According to HISS, a neutral sulfur-site vacancy in Bi2Cu2LaS2O4 (space group I4/mmm) (33 atoms per supercell) has a D(E) averaged from about 0.4 eV below to about 0.4 eV above E_F of 0.141 states/eV per atom. At the rMS-RPBEl level, substitutional silver on the zinc site in ZnBa2 (space group I4/mmm) (1 of 9 replaced) shows a D(E) averaged from about 0.4 eV below to about 0.4 eV above E_F of 0.966 states/eV per atom. According to hybrid DFT (HSE06), Y2Ir3Zn (space group R-3m) has a D(E) averaged from about 0.4 eV below to about 0.4 eV above E_F of 0.513 states/eV per atom. At the HISS level, substitutional zinc on the aluminum site in Al3Pt2Y (space group P-3m1) (1 of 27 replaced) shows a D(E) averaged from about 0.4 eV below to about 0.4 eV above E_F of 0.288 states/eV per atom. According to DFT (r2SCAN), Pd substituting for Co in Fe5CoPt4 (space group Pmmm) (1 in 4) has a D(E) averaged from about 0.4 eV below to about 0.4 eV above E_F of 0.652 states/eV per atom, an electron spin polarization in an energy window around E_F of -62.07 %, a net magnetic moment of the simulation cell (spin only) of 75.02 μB and a largest on-site spin moment of 3.310 μB. At the DFT (r2SCAN) level, substitutional lead on the aluminum site (8-fold site) in Al3Rh2Ru (space group P4/mmm) (1 of 12 replaced) shows a D(E) averaged from about 0.4 eV below to about 0.4 eV above E_F of 0.257 states/eV per atom. According to vdW-DF2, Al6Cu2NiPt (space group P3m1) has a D(E) averaged from about 0.4 eV below to about 0.4 eV above E_F of 0.197 states/eV per atom. According to DFT (r2SCAN), CuPdCs2Cl6 (space group I4/mmm) has a D(E) averaged from about 0.4 eV below to about 0.4 eV above E_F of 0.256 states/eV per atom. According to DFT (r2SCAN), substitutional iron on the iridium site in Sn4IrRuCa2 (space group Amm2) (1 of 4 replaced) has a D(E) averaged from about 0.4 eV below to about 0.4 eV above E_F of 0.440 states/eV per atom, an electron spin polarization in an energy window around E_F of -3.55 %, a net magnetic moment of the simulation cell (spin only) of 2.348 μB and a largest on-site spin moment of 2.638 μB. According to DFT (r2SCAN), substitutional nickel on the cobalt site in CoMoNbTi (space group F-43m) (1 of 8 replaced) has a D(E) averaged from about 0.4 eV below to about 0.4 eV above E_F of 0.572 states/eV per atom and an electron spin polarization in an energy window around E_F of 22.76 %. At the DFT (PBEsol) level, a neutral Si vacancy (site 6 of 9) in GeSi9C2 (space group Pmm2) (48-atom cell) shows a D(E) averaged from about 0.4 eV below to about 0.4 eV above E_F of 0.115 states/eV per atom. At the DFT (PBEsol) level, substitutional manganese on the iron site (next to 2 Se and 4 Te) in Fe2Te3Se (space group Pm) (1 of 8 replaced) shows a D(E) averaged from about 0.4 eV below to about 0.4 eV above E_F of 0.382 states/eV per atom, an electron spin polarization in an energy window around E_F of -16.22 %, a net magnetic moment of the simulation cell (spin only) of 0.913 μB and a largest on-site spin moment of 1.268 μB. At the DFT (r2SCAN) level, Zn substituting for Mn in CuMn2S4 (space group I41/amd) (1 in 8) shows a D(E) averaged from about 0.4 eV below to about 0.4 eV above E_F of 0.318 states/eV per atom, an electron spin polarization in an energy window around E_F of 84.83 %, a net magnetic moment of the simulation cell (spin only) of 23 μB and a largest on-site spin moment of 3.697 μB. At the DFT (PBEsol) level, substitutional thallium on the gallium site (site 2 of 5) in Ga5In4Zn (space group P1) (1 of 15 replaced) shows a D(E) averaged from about 0.4 eV below to about 0.4 eV above E_F of 0.393 states/eV per atom. According to DFT (r2SCAN), AlCo2W (space group P4/mmm) has a D(E) averaged from about 0.4 eV below to about 0.4 eV above E_F of 0.477 states/eV per atom. At the SG4 level, NiHfGe (space group Pnma) shows a D(E) averaged from about 0.4 eV below to about 0.4 eV above E_F of 0.400 states/eV per atom. At the DFT (r2SCAN) level, Ti3Co2RuSi3 (space group Amm2) (remark: doubtful: the average over energy may be far from the value at the Fermi level itself, and can even change the other way) shows a D(E) averaged from about 0.4 eV below to about 0.4 eV above E_F of 0.578 states/eV per atom. At the DFT (PBEsol) level, substitutional silver on the palladium site (site 3 of 3) in CuPd2Y3 (space group P-3m1) (1 of 12 replaced) shows a D(E) averaged from about 0.4 eV below to about 0.4 eV above E_F of 0.687 states/eV per atom. According to DFT (r2SCAN), a neutral H interstitial in SrLaAg2Ge2 (space group P-3m1) (24-atom cell) has a D(E) averaged from about 0.4 eV below to about 0.4 eV above E_F of 0.447 states/eV per atom. At the DFT (r2SCAN) level, neutral antisite nickel on the tin sublattice in SnNiPtSc (space group F-43m) (32 atoms per supercell) shows a D(E) averaged from about 0.4 eV below to about 0.4 eV above E_F of 0.587 states/eV per atom. According to HSE12s, MnIn3Mg2S8 (space group R-3m) has a D(E) averaged from about 0.4 eV below to about 0.4 eV above E_F of 0.133 states/eV per atom, an electron spin polarization in an energy window around E_F of 98.29 % and a largest on-site spin moment of 4.414 μB. At the DFT (PBEsol) level, neutral nitrogen in an interstitial position in Cu5Rh4 (space group I4/mmm) (27 atoms per supercell) shows a D(E) averaged from about 0.4 eV below to about 0.4 eV above E_F of 0.976 states/eV per atom. According to DFT (PBEsol), substitutional nitrogen on the carbon site in AlTi3C (space group Cmcm) (1 of 6 replaced) has a D(E) averaged from about 0.4 eV below to about 0.4 eV above E_F of 0.685 states/eV per atom. At the DFT (r2SCAN) level, substitutional mercury on the zinc site in Al2Zn2MgCa (space group P-3m1) (1 of 12 replaced) shows a D(E) averaged from about 0.4 eV below to about 0.4 eV above E_F of 0.345 states/eV per atom.